Calculated properties

An O atom (bonded to 2 In and 1 Ga; to 2 In, 1 Ga and 1 Zn without the defect; 2.38 Å from the defect) at an O vacancy holding one H (charge +1; as H on metal; the missing O was bonded to 3 In and 1 Zn; nearest metals Zn at 1.8 Å, In at 2.1 Å, In at 2.4 Å, In at 2.5 Å and Ga at 3.6 Å) in InGaZnO4 in the amorphous phase was studied in r2SCAN meta-GGA (remark: not checked against measurements; a learned potential made the glass; without the cell's charged background, about 0.2 eV higher per unit of positive charge; with the core hole its sign may differ), where its O 1s BE shift (initial state only) vs. mean O BE of the defect-free film equals 0.64 eV and its defect-induced initial-state shift in the O 1s binding energy of the same atom equals 0.35 eV.